Simulation summary

## Ba2IrO6 (space group Fm-3m, No. 225), (111) surface, 14.0 Å film
r²SCAN results
average nearest-neighbor distance: 2.078 Å
separation of the film's two opposite outermost atomic planes: 11.60 Å
minimum atomic pair distance r_min: 1.849 Å

## SrZn2AlSi (space group I4mm, No. 107), (100) surface, 8.5 Å film
r²SCAN results
average nearest-neighbor distance: 2.656 Å
separation of the film's two opposite outermost atomic planes: 6.723 Å
minimum atomic pair distance r_min: 2.446 Å

## Pt4PdZn5 (space group P4/mmm, No. 123), (110) surface, 8.0 Å film
r²SCAN results
average nearest-neighbor distance: 2.618 Å
separation of the film's two opposite outermost atomic planes: 6.240 Å
minimum atomic pair distance r_min: 2.585 Å

## Ti2MoGe2Si4 (space group C222, No. 21), (001) surface, 6.5 Å film
r²SCAN results
average nearest-neighbor distance: 2.583 Å
separation of the film's two opposite outermost atomic planes: 4.460 Å
minimum atomic pair distance r_min: 2.556 Å

## MgNiP (space group P4/nmm, No. 129), (100) surface, 9.4 Å film
r²SCAN results
average nearest-neighbor distance: 2.362 Å
separation of the film's two opposite outermost atomic planes: 7.712 Å
minimum atomic pair distance r_min: 2.201 Å

## La2CoRhO6 (space group R-3, No. 148), (11-20) surface, 8.4 Å film
r²SCAN results
average nearest-neighbor distance: 2.041 Å
separation of the film's two opposite outermost atomic planes: 7.661 Å
minimum atomic pair distance r_min: 1.818 Å

## FeNi2 (space group I41/amd, No. 141), (101) surface, 10.3 Å film
r²SCAN results
average nearest-neighbor distance: 2.424 Å
separation of the film's two opposite outermost atomic planes: 9.844 Å
minimum atomic pair distance r_min: 2.353 Å

## Nb3Ru4Cu (space group I4/mmm, No. 139), (100) surface, 11.0 Å film
r²SCAN results
average nearest-neighbor distance: 2.582 Å
separation of the film's two opposite outermost atomic planes: 9.039 Å
minimum atomic pair distance r_min: 2.457 Å

## CaNbRh2 (space group P4/mmm, No. 123), (110) surface, 8.9 Å film
r²SCAN results
average nearest-neighbor distance: 2.700 Å
separation of the film's two opposite outermost atomic planes: 7.751 Å
minimum atomic pair distance r_min: 2.519 Å

## MnFe3 (space group P63/mmc, No. 194), (0001) surface, 7.8 Å film
r²SCAN results
average nearest-neighbor distance: 2.531 Å
separation of the film's two opposite outermost atomic planes: 6.899 Å
minimum atomic pair distance r_min: 2.495 Å

## CrPd4 (space group I4/m, No. 87), (110) surface, 4.3 Å film
r²SCAN results
remark: not the ground state
average nearest-neighbor distance: 2.638 Å
separation of the film's two opposite outermost atomic planes: 3.108 Å
minimum atomic pair distance r_min: 2.618 Å

## Ti2NiP (space group P21/m, No. 11), (001) surface, 12.9 Å film
r²SCAN results
average nearest-neighbor distance: 2.351 Å
separation of the film's two opposite outermost atomic planes: 11.36 Å
minimum atomic pair distance r_min: 2.211 Å

## Mn2ZnGa (space group Fm-3m), (110) surface, 6.2 Å film
r²SCAN results
average nearest-neighbor distance: 2.638 Å
separation of the film's two opposite outermost atomic planes: 4.578 Å
minimum atomic pair distance r_min: 2.633 Å

## Pd5AuAl6 (space group P2/m, No. 10), (001) surface, 13.0 Å film
r²SCAN results
average nearest-neighbor distance: 2.599 Å
separation of the film's two opposite outermost atomic planes: 11.08 Å
minimum atomic pair distance r_min: 2.515 Å

## PrCrO4 (space group I41/amd), (100) surface, 3.6 Å film
GGA-PBEsol results
average nearest-neighbor distance: 1.794 Å
separation of the film's two opposite outermost atomic planes: 2.499 Å
minimum atomic pair distance r_min: 1.682 Å

## Ca6AuSb2, (10-10) film, about 14 Å thick (on the ordered crystal's own axes), with Ba for the outermost Ca
GGA-PBEsol results
average nearest-neighbor distance: 3.117 Å
thickness between the outermost atoms: 13.58 Å
distance from a substituted site to the nearest host atom in the film: 3.247 Å